{"formula": "Bi2Cu5B4O14", "sg": "P-1", "xc": "r2SCAN+U", "remark": "the magnetic order is undecided", "net magnetization [μB/atom]": 0.04}